Computed values

- TiHfCN [R3m], neutral C vacancy (next to 6 Ti), 32-atom cell, from the pure elements: PBEsol formation energy 0.99 eV
- Sb2SSeTe [R3m], neutral Sb-on-S antisite, 35-atom cell, from the pure elements: PBE+D3(BJ) formation energy 0.90 eV